First-principles data

## AgIn2 intermetallic in Fm-3m, constrained to the CuIn2 lattice
DFT (PBEsol) results
remark: without LO-TO splitting
top optical phonon: 179 cm⁻¹

## Mo2CuB2 (molybdenum copper boride) in Immm
DFT (r2SCAN) results
density of states within about 0.2 eV of the Fermi level: 0.350 states/eV per atom
Drude plasma energy (mean over directions): 4.714 eV
resistivity times mean free path, ρλ (mean over directions): 11.34 10⁻¹⁶ Ω m²

## Sr2Au2InAg intermetallic in P1
PET-OMAD-S (machine-learned potential) results
highest zone-centre vibration of the computed cell: 146.3 cm⁻¹
energy of mixing from SrAuAg and SrAuIn in the C2/m structure: 12.09 meV/atom

## NbCo4Ag intermetallic in F-43m
PET-OMat-S (machine-learned potential) results
volume: 13 Å³ per atom

## Ti4NbMo3C4 (titanium niobium molybdenum carbide) in R3m
r²SCAN+SOC results
density of states within about 0.4 eV of the Fermi level: 0.751 states/eV per atom

## Cd3SSe2 in P3m1
DFT (PBEsol) results
lowest optical phonon at the zone centre (negative if imaginary): 21.98 cm⁻¹

## Pt3Ti3GeSi2 in Imm2
TASK results
remark: doubtful
mean electron mass: 0.55 electron masses

## BaLaAg2Zn2 intermetallic in P-3m1
hybrid DFT (HSE06) results
remark: without LO-TO splitting
top optical phonon: 132 cm⁻¹

## YScAg4 in C2/m, +0.5% biaxial strain in the (010) plane
DFT (PBEsol) results
remark: without LO-TO splitting
top optical phonon: 223 cm⁻¹

## Ga2SrGe2O8 in P-3
SevenNet-l3i5 (machine-learned potential) results
bulk modulus: 79 GPa

## MgHgZn2Te4 (magnesium mercury zinc telluride) in P3m1
hybrid DFT (HSE06) results
mean electron mass: 0.10 electron masses

## Na3HF2 in Immm
DFT (LDA) results
remark: doubtful: it includes the strain energy of another functional's geometry
energy of formation: -2.0 eV per atom

## CsSrGaCl6 (cesium strontium gallium chloride) in P312
HSE06+BSE results
binding energy of the lowest direct exciton: 1.990 eV
energy of the lowest bright exciton: 3.685 eV
refractive index at 589 nm with excitons: 1.757

## CaB2ZrS3O3 in P1
DFT (PBEsol) results
bulk modulus: 70 GPa

## Ti2Se3 in R-3c, +1% biaxial strain in the (0001) plane, other dimensions held
GFN1-xTB (tight binding) results
lowest optical phonon at the zone centre (negative if imaginary): 93.85 cm⁻¹

## Ga2S5 (gallium sulfide) in C2/m
DFT (LDA) results
volume: 20 Å³ per atom

## LaAg3Al2 intermetallic in P6/mmm
DFT (LDA) results
density of states within about 0.2 eV of the Fermi level: 0.527 states/eV per atom

## CaGeP2O8 in C2/m
revTPSS results
remark: doubtful: it includes the strain energy of another functional's geometry
energy of formation: -2.3 eV per atom

## SnSi6C in P3m1
hybrid DFT (HSE06) results
remark: without LO-TO splitting
top optical phonon: 624 cm⁻¹

## InVSbF6 in P3
rVV10 results
shear modulus (Hill average): 10.85 GPa
Young's modulus (Hill average): 28.15 GPa
elastic constant C11: 67.34 GPa
elastic constant C12: 42.76 GPa
elastic constant C13: 15.31 GPa
elastic constant C33: 13.60 GPa

## HfTiMnRh intermetallic in P4mm
MS-PBEl results
energy of formation: -0.6 eV per atom

## CaMgSn2O6 (calcium magnesium tin oxide) in Imm2
WC results
theoretical band gap: 1.9 eV

## ZnTiF6 in Fm-3m
r²SCAN50 results
theoretical smallest direct gap: 10.95 eV

## ZrTe2 (zirconium telluride) in R-3m, ε_biax = -1% in the (0001) plane
r²SCAN+D3(BJ) results
volume: 31 Å³ per atom